First-principles data

[ωB97M-V/C-PCM//B3LYP-D4] aqueous cleavage of the B-O bond of B(OH)2-OPO(OH)2 (a cluster model of borophosphosilicate glass) by acid hydrolysis with H3O⁺, extra explicit waters: 3, etchant: 1 M, mechanism: associative (remark: this method missed its lab check; the change with temperature is unreliable; probably too high, as the hydronium must stay beside the bond): decadic logarithm of the Eyring–Polanyi rate per bond in s⁻¹ at 80 °C with etchant at 1 mol dm⁻³ = 3.1, decadic logarithm of the Eyring–Polanyi rate per bond in s⁻¹ at 160 °C with etchant at 1 mol dm⁻³ = 2.9
[LC-ωPBE-D3(BJ)/SMD//B3LYP-D4] Si–C bond scission by water in the low-k SiOCH cluster model Si(CH3)3–CH3 under aqueous conditions, 3 further explicit waters, in pure water, dissociative path (remark: this method missed its lab check; the change with temperature is unreliable): per-bond log10 TST rate (rate in s⁻¹) in water alone at T = 80 °C = -20.6, per-bond log10 TST rate (rate in s⁻¹) in water alone at T = 160 °C = -15.6
[r2SCAN-D4/SMD//B3LYP-D4] acid hydrolysis of the Si–C bond in the low-k organosilicate cluster model Si(OH)F2-CH3 by aqueous H3O⁺, extra explicit waters: 3, etchant: 1 M, mechanism: associative (remark: this method missed its lab check; the change with temperature is unreliable; probably too high, as the hydronium must stay beside the bond): decadic logarithm of the Eyring–Polanyi rate per bond in s⁻¹ at 80 °C with etchant at 1 mol dm⁻³ = -14.1, decadic logarithm of the Eyring–Polanyi rate per bond in s⁻¹ at 160 °C with etchant at 1 mol dm⁻³ = -10.9
[ωB97M-V/C-PCM//B3LYP-D4] the aqueous cleavage of the Si-Si bond of Si(SiH3)(SnH3)(OH)-SiH3 (a cluster model of SiGeSn) by HF2⁻, 3 further explicit waters, etchant at 1 mol/L, associative path (remark: this method missed its lab check; the change with temperature is unreliable; B3LYP-D4 and ωB97M-V disagree, so the saddle may be misplaced): decadic logarithm of the Eyring–Polanyi rate per bond in s⁻¹ at 80 °C with etchant at 1 mol dm⁻³ = -2.7
[ωB97M-V/C-PCM//B3LYP-D4] NH3-mediated Si–O bond hydrolysis in Si(OH)2F–OSiH3 (SiO2 cluster model) in water, extra explicit waters: 3, etchant: 1 M, mechanism: associative (remark: this method missed its lab check; the change with temperature is unreliable): decadic logarithm of the Eyring–Polanyi rate per bond in s⁻¹ at 80 °C with etchant at 1 mol dm⁻³ = 3.5
[LC-ωPBE-D3(BJ)/SMD//B3LYP-D4] aqueous oxidation of the Si-Si bond of Si(GeH3)(SiH3)(OH)-SiH3 (a cluster model of SiGe) by HO2⁻, stepwise oxidative pathway, 1 M etchant, 3 added explicit waters (remark: this method missed its lab check; the change with temperature is unreliable): decadic logarithm of the Eyring–Polanyi rate per bond in s⁻¹ at 80 °C with etchant at 1 mol dm⁻³ = 4.7
[r2SCAN-D4/SMD//B3LYP-D4] aqueous oxidation of the Si-H bond of Si(NH2)3-H (a cluster model of hydrogen-rich nitride or polysilazane) by H2O2, stepwise oxidative pathway, 1 M etchant, 3 added explicit waters (remark: this method missed its lab check; the change with temperature is unreliable; probably overstates the barrier, as another protonated group would leave first): decadic logarithm of the Eyring–Polanyi rate per bond in s⁻¹ at 80 °C with etchant at 1 mol dm⁻³ = 4.0
[PBE0-D3(BJ)/SMD//B3LYP-D4] solution-phase Si-Si bond oxidation of SiH2F-SiH3 (Si cluster model, oxidizer: H2O2, solvent: water), stepwise oxidative pathway, 1 M etchant, 3 added explicit waters (remark: this method missed its lab check; the change with temperature is unreliable): decadic logarithm of the Eyring–Polanyi rate per bond in s⁻¹ at 80 °C with etchant at 1 mol dm⁻³ = 0.3